Computed values

1. ordered Cs0.5K0.5SnSb [P3m1], temperature: 300, bands: hse06, carriers: electrons, doping: 19: r2SCAN's bands fitted to HSE06's (with spin-orbit coupling) band gap used in the calculation (HSE06 with spin-orbit coupling) 0.52 eV
2. AgUS3 [R-3]: r2SCAN with independent particles and HSE06's gap polarization anisotropy of the absorption onset 0.00 eV, ion-clamped dielectric constant within the independent-particle approximation (IPA) 8.15, photovoltaic efficiency limit for an absorber thickness of 30 nm 12.5 %, absorption coefficient at 589 nm 3.24 per μm
3. Cu11CoIn4S16 [P-4m2]: r2SCAN+rVV10 incompressibility 84 GPa
4. Cs3In10Sb7 [Cc]: r2SCAN+rVV10 magnetization M 0.00 μB/atom
5. BaSr4O5 [C2/m]: r2SCAN meta-GGA incompressibility 88 GPa
6. RbCuTeS3 [Pmn21]: r2SCAN+rVV10 max. AOFM for longitudinal acoustic waves 89.40 10⁻¹⁵ s³/kg, maximum n⁷p²/(ρv) for Brillouin scattering 2091 10⁻⁹ m² s/kg, pressure coefficient of the mean refractive index 48.65 10⁻³ per GPa, maximum stress-optic constant C 43.4 per TPa
7. NaBiCl4 [P2_1/c]: r2SCAN meta-GGA pressure coefficient of the mean refractive index 29.35 10⁻³ per GPa, maximum stress-optic constant C 55.74 per TPa, max. AOFM for longitudinal acoustic waves 41.90 10⁻¹⁵ s³/kg, maximum n⁷p²/(ρv) for Brillouin scattering 425.8 10⁻⁹ m² s/kg
8. GaAl3Sb4 [P-43m]: phonons at Γ and the response to a field (r2SCAN+rVV10) static permittivity entered in the AMSET transport calculation 12.5, effective POP energy 35 meV
9. Li3Al [Pm-3m]: r2SCAN, for the best-conducting or the mean polarisation lowest plasmon energy for the most conductive or the average polarisation 10.92 eV
10. HfTi3Ir4Sn4 [P-43m]: r2SCAN meta-GGA incompressibility 157 GPa
11. BaCoO2 [P3_121]: r2SCAN+U calculated density 5.63 g cm⁻³
12. VMoO5F [P2_1]: r2SCAN+U G-modulus 31 GPa, elastic modulus 72 GPa